First-principles data

crystal & space group & theory & remark & ΔE relative to C2/c [meV atom⁻¹] \\
\hline
O2 Sr1 & P4$_2$/mnm, no. 136 & TPSS & doubtful: it includes the strain energy of another functional's geometry & 93.69 \\
Se & P3$_1$21, no. 152 & rev-vdW-DF2 & - & -94.60 \\